DFT results

- Ti2AsTe2 [R-3m, No. 166]: GGA-PBEsol logarithmic mean energy of the phonons that couple 18.2 meV, product of λ and the phonons' mean square energy 156 meV²